r2SCAN meta-GGA predicts that Na6PdF12 (space group P-1) has a cell volume per atom of 13.4 A^3/atom.
r2SCAN+rVV10 gives La4PCl5 (space group C2/m) an optical absorption per unit volume of a small spherical particle in water between 400 and 700 nm of 24 μm²/μm³ and an optical absorption per unit volume of a small spherical particle in water between 700 and 1350 nm of 14 μm²/μm³.